free-standing 2H-WSe2 monolayer with Re at the W site by hybrid DFT (HSE06) (remark: such sites, shapes and spins missed their lab check) → net spin moment (charge -1) 0.0 μB, distance from the Re atom to its nearest neighbour, Se (charge -1) 2.44 Å, Bader charge of the Re atom (charge -1) 0.63 e